DFT results

Crystal & Space group & System & Method & Result \\
\hline
BaInP & P4/nmm & (110) surface, 9.6 Å film & PBEsol & DOS within ~0.2 eV of E$_{F}$ 0.283 states/eV per atom \\
AlB2-type yttrium diboride & #191 & - & HSE06 & DOS within ~0.4 eV of E$_{F}$ 0.245 states/eV per atom \\
SrCaAuSi$_{3}$ & #69 & - & SG4 & DOS within ~0.4 eV of E$_{F}$ 0.241 states/eV per atom \\
Ni$_{3}$Si (trinickel silicide) & #221 & In substitutional on Ni, 1-in-24 replacement & r2SCAN & substitutional energy 2.07 eV \\